Calculated properties

RPBE ΔSCF on r²SCAN+rVV10 geometries run on bare (111)-oriented palladium surface, surface Pd atom (bonded to 9 Pd, and to As of the adsorbate; level with the adsorbate-free surface's top heavy atom; one of 2 alike) beside reacted AsH3 (split into As (on Pd) and 3 × H (on Pd)), coverage 0.95 per nm² (remark: its lab check passed, but had no case like this; other products may be lower) finished: Pd 3d5/2 binding energy (referenced to the Fermi level, calibrated to one measured line) = 335.75 eV, Pd 3d5/2 BE shift from the substrate signal = 0.66 eV